Computed values

r2SCAN ΔSCF gives the nearest metal to an H on metal at an O vacancy holding one H (charge +1) in a-InGaZnO (In:Ga:Zn = 3:1:2) (remark: not checked against measurements; a learned potential made the glass; some sites include a lasting rearrangement of the glass) a 1σ scatter in ΔEB(Zn 2p) over 9 sites where the atom is Zn of 0.17 eV.
HSE06 ΔSCF on r2SCAN geometries gives the metal atom (of those within 4 Å) whose 1s level changes most at an O vacancy (charge +2) in a-InGaZnO (In:Ga:Zn = 1:2:1) (remark: not checked against measurements; a learned potential made the glass; some sites include a lasting rearrangement of the glass) a 1σ scatter in ΔEB(Zn 2p) over 12 sites where the atom is Zn of 0.36 eV.
LAK ΔSCF on r2SCAN geometries predicts that a metal with a share of the trapped electrons at interstitial H (charge -1; with two electrons trapped on metals) in a-InGaZnO (In:Ga:Zn = 3:1:1) (remark: not checked against measurements; a learned potential made the glass; most sites may ionize in a larger cell; some sites aren't minima in HSE06; some sites include a lasting rearrangement of the glass; most sites are probably less stable than at charge +1) has a 1σ scatter in ΔEB(Zn 2p) over 8 sites where the atom is Zn of 0.22 eV.
r2SCAN ΔSCF gives the nearest metal to an H on metal at an O vacancy holding one H (charge -1; with two electrons trapped on metals) in a-InGaZnO (In:Ga:Zn = 4:1:1) (remark: not checked against measurements; a learned potential made the glass; most sites may ionize in a larger cell; some sites include a lasting rearrangement of the glass; most sites are probably less stable than at charge +1) a 1σ scatter in ΔEB(Zn 2p) over 6 sites where the atom is Zn of 0.34 eV.